First-principles data

[rev-vdW-DF2] CHOH adsorbed on Si-terminated CoSi2(111): shortest bond from adsorbate C to surface Si = 1.89 Å, shortest bond from adsorbate C to surface Co = 2.13 Å, C-H bond length within the adsorbate = 1.10 Å, C-O bond length within the adsorbate = 1.37 Å, O-H bond length within the adsorbate = 0.98 Å
[rev-vdW-DF2] CH2CCC adsorbed on Ni/Si-terminated NiSi(111) precovered with 13.0 Si per nm², 1.16 nm² cell (remark: the surface itself rearranges): shortest bond from adsorbate C to surface Si = 1.82 Å, longest C-C bond length within the adsorbate = 1.48 Å, C-H bond length within the adsorbate = 1.10 Å
[rev-vdW-DF2] CHCHCHC on Si-terminated C54-TiSi2(111) (remark: the surface itself rearranges): shortest bond from adsorbate C to surface Si = 1.82 Å, shortest bond from adsorbate C to surface Ti = 2.25 Å, C-C bond length within the adsorbate = 1.42 Å, C-H bond length within the adsorbate = 1.09 Å
[rev-vdW-DF2] surface-bound CH2CH on silicon-terminated tetragonal MoSi2(112): shortest bond from adsorbate C to surface Si = 1.88 Å, longest C-H bond length within the adsorbate = 1.10 Å, C-C bond length within the adsorbate = 1.34 Å